Computed values

Calculations on an O atom (bonded to 3 Al at 1.83 to 1.92 Å and 1 Hf at 2.38 Å; 0.8 Å into the amorphous Al2O3 from the interface) in a stack of orthorhombic HfO2(100) on amorphous Al2O3 with r²SCAN ΔSCF on HSE06 geometries (remark: atoms' shifts narrowly missed their lab check; one small model of the interface) yield a core-level O 1s binding-energy shift (relative to the mean line inside the amorphous Al2O3) of 0.07 eV.